First-principles data

| Formula | Space group | Case | Functional | Remark | E_surf [J m-2] |
|---|---|---|---|---|---|
| MnP-type NiGe | - | (010) facet, 5.1 Å thick layer | MACE-MPA-0 (machine-learned potential) | - | 1.37 |
| KNa2VSe4 | I-42m, no. 121 | (100) facet, 11.2 Å thick layer | r2SCAN | - | 0.23 |
| Li2AcBS4 | I-42m, no. 121 | (100) facet, 15.8 Å thick layer | MS0 | doubtful: it includes the strain energy of another functional's geometry | 0.73 |
| NiPtBi2 | P-3m1 | (11-20) surface, 10.7 Å film | r²SCAN+rVV10 | - | 0.99 |